With SevenNet-l3i5 (machine-learned potential), we obtain for the (110) surface of IrCuAl2 (space group Cmme) (10.8 Å film) a surface energy of 1.27 J/m^2.
With PW91, we obtain for B1 barium oxide(001) (8.4 Å thick layer) (remark: doubtful: it includes the strain energy of another functional's geometry) a surface energy of 0.36 J/m^2.